Calculated properties

diamond-structure Si (Fd-3m) in which Te replaces 0.463% of the atoms (N_Te = 2.3×10²⁰ cm⁻³), periodic neutral impurities, r2SCAN lattice of the undoped host, spin-orbit coupling neglected / LAK on r²SCAN geometries (remark: not checked against measurements; its carriers are neither clearly free nor bound) / calculated mean height above the valence band edge of the majority-spin impurity band in the forbidden gap 1.05 eV / calculated lower edge of the majority-spin in-gap impurity band relative to the VBM 0.91 eV / calculated in-gap impurity band (IB) upper edge for majority spin (VBM = 0) 1.09 eV / degree of filling of the spin-majority impurity band in the forbidden gap 95 % / Te character of the majority-spin in-gap impurity band 14 % / weight on the first coordination shell of Te of the majority-spin impurity band (IB) within the bandgap 31 %